Calculated properties

| Compound | Space group | Case | Method | Remark | Result |
|---|---|---|---|---|---|
| cubic NbC | Fm$\bar{3}$m | K on the Nb site | RPBE on r2SCAN geometries | not checked against measurements; the ideal crystal is unstable in this method; may not be converged with the cell's size | heat of solution of potassium (references: bulk K and bulk Nb) 7.30 eV |
| V_O+NH defect near the interface of orthorhombic-phase Hf$_{0.5}$Zr$_{0.5}$O$_{2}$(100) on amorphous Al$_{2}$O$_{3}$ | - | d$_{int}$ = 0.0 Å (in a-Al$_{2}$O$_{3}$, from interface #1) | HSE06 | one site in one model; the passivant doesn't stay bonded at the defect; this method missed its lab check | Fermi contact coupling of 14N at the atom carrying the most spin, charge state +3 33.1 MHz |